r2SCAN with spin–orbit coupling run on C1 Fe2 Ge1 Zr1 in Cmcm finished: orbital moments (spins along b, Fe) = 0.059 μB, orbital moments (spins along a, Fe) = 0.042 μB
r2SCAN with spin–orbit coupling run on Co2 Ni1 V1 in R-3m finished: orbital moments (spins along a, Ni) = 0.012 μB
r2SCAN with spin–orbit coupling run on Sc6MnRh5 in Immm finished: orbital moments (spins along a, Mn) = 0.012 μB, orbital moments (spins along c, Mn) = 0.011 μB
r2SCAN with spin–orbit coupling run on Ag1 F6 Fe1 Zn1 in P-31c finished: orbital moments (spins along [1 0 0.01], Fe) = 0.012 μB, orbital moments (spins along [−0.05 0 1], Fe) = 0.013 μB
r2SCAN with spin–orbit coupling run on Cl6 Cu1 K1 V1 in C2 finished: orbital moments (spins along [0.64 0 1], Cu) = 0.025 μB, orbital moments (spins along [0.64 0 1], V) = -0.036 μB
r2SCAN with spin–orbit coupling run on Fe1 Ir2 in Cmcm finished: orbital moments (spins along [0 −0.31 1], Fe) = 0.098 μB, orbital moments (spins along a, Fe) = 0.086 μB
r2SCAN with spin–orbit coupling run on Fe1 P1 Pd1 Sr1 in P4/nmm finished: orbital moments (spins along [1 −1 0], Fe) = 0.053 μB, orbital moments (spins along c, Fe) = 0.049 μB
r2SCAN with spin–orbit coupling run on Mn4 Pt15 Ti1 in P4/mmm finished: orbital moments (spins along c, Ti) = 0.004 μB, orbital moments (spins along [110], Ti) = 0.003 μB
r2SCAN with spin–orbit coupling run on Cr1 Te6 Ti2 in P-3m1 finished: orbital moments (spins along c, Cr) = 0.011 μB, orbital moments (spins along a, Cr) = 0.018 μB
r2SCAN with spin–orbit coupling run on Ru1 Ta1 V1 in I4mm finished: orbital moments (spins along a, Ta) = -0.008 μB
r2SCAN with spin–orbit coupling run on Mn4FeCo10Ge5 in R-3m finished: orbital moments (spins along c, Fe) = 0.045 μB, orbital moments (spins along a, Fe) = 0.044 μB
r2SCAN with spin–orbit coupling run on Co7 Fe1 in Cmmm finished: orbital moments (spins along a, Fe) = 0.058 μB, orbital moments (spins along b, Fe) = 0.057 μB
r2SCAN with spin–orbit coupling run on Ni6RhGe in C2/m finished: orbital moments (spins along [−0.07 0 1], Rh) = 0.051 μB, orbital moments (spins along [1 0 0.57], Rh) = 0.067 μB
r2SCAN with spin–orbit coupling run on Co1 Ir5 in Amm2 finished: orbital moments (spins along c, Co) = 0.054 μB, orbital moments (spins along b, Co) = 0.029 μB
r2SCAN with spin–orbit coupling run on Hf2Co3Ir in R-3m finished: orbital moments (spins along c, Hf) = -0.015 μB, orbital moments (spins along a, Hf) = -0.032 μB
r2SCAN with spin–orbit coupling run on Al1 Mn1 S7 Y3 in P6_3 finished: orbital moments (spins along c, Mn) = 0.006 μB, orbital moments (spins along a, Mn) = 0.006 μB
r2SCAN with spin–orbit coupling run on Co1 Mn1 Sb1 in P4/nmm finished: orbital moments (spins along c, Mn) = 0.024 μB, orbital moments (spins along a, Mn) = 0.021 μB, orbital moments (spins along a, Sb) = 0.007 μB
r2SCAN with spin–orbit coupling run on TaMnPt2 in Pmmm finished: orbital moments (spins along c, Ta) = -0.010 μB, orbital moments (spins along c, Mn) = 0.020 μB, orbital moments (spins along a, Ta) = -0.005 μB, orbital moments (spins along a, Mn) = 0.031 μB
r2SCAN with spin–orbit coupling run on As1 Fe1 O6 V1 in P4_2nm finished: orbital moments (spins along c, Fe) = 0.017 μB, orbital moments (spins along a, Fe) = 0.014 μB
r2SCAN with spin–orbit coupling run on Ga1 Mn2 Pd5 in Pbam finished: orbital moments (spins along c, Mn) = 0.012 μB, orbital moments (spins along a, Mn) = 0.013 μB
r2SCAN with spin–orbit coupling run on Al2 Co1 Cu2 Hf2 Pd1 in P-4m2 finished: orbital moments (spins along c, Hf) = 0.006 μB, orbital moments (spins along a, Hf) = 0.004 μB
r2SCAN with spin–orbit coupling run on MnRhPtZn in F-43m finished: orbital moments (spins along [1 −1 1], Mn) = 0.027 μB, orbital moments (spins along [1 −1 1], Rh) = -0.008 μB, orbital moments (spins along [1 −1 1], Pt) = 0.024 μB, orbital moments (spins along [110], Mn) = 0.028 μB, orbital moments (spins along [110], Rh) = 0.004 μB, orbital moments (spins along [110], Pt) = 0.026 μB
r2SCAN with spin–orbit coupling run on Co2RuInN in P4/mmm finished: orbital moments (spins along c, Co) = 0.018 μB, orbital moments (spins along c, Ru) = 0.006 μB
r2SCAN with spin–orbit coupling run on Fe1 Rh1 Sn1 Ti1 in F-43m finished: orbital moments (spins along c, Fe) = 0.038 μB, orbital moments (spins along c, Rh) = 0.016 μB, orbital moments (spins along a, Fe) = 0.041 μB, orbital moments (spins along a, Rh) = 0.007 μB